[r2SCAN] a-InGaZnO4 at a low density of 5.24 g/cm³, O atom (bonded to 2 In and 1 Ga; 3.93 Å from the defect) at an O vacancy (charge +2; the missing O was bonded to 2 Ga and 1 Zn; nearest metals Zn at 2.3 Å, Ga at 2.5 Å, Ga at 2.7 Å, In at 3.3 Å and Ga at 3.8 Å) (remark: such values missed their lab check; a learned potential made the glass; includes a lasting rearrangement of the glass): ¹⁷O quadrupole coupling C_Q (eQV_zz/h) = 5.54 MHz, quadrupolar asymmetry parameter ηQ = 0.41
[LAK on r2SCAN geometries] a-In–Ga–Zn–O with cation ratio In:Ga:Zn = 3:1:2, O atom (bonded to 3 In and 1 Zn; 3.05 Å from the defect) at an O vacancy (charge 0; the missing O was bonded to 2 In and 1 Ga; nearest metals In at 1.7 Å, In at 2.3 Å, Ga at 2.4 Å, Ga at 3.1 Å and Zn at 3.5 Å) (remark: such values missed their lab check; a learned potential made the glass; it may ionize in a larger cell): ¹⁷O quadrupole coupling C_Q (eQV_zz/h) = -2.40 MHz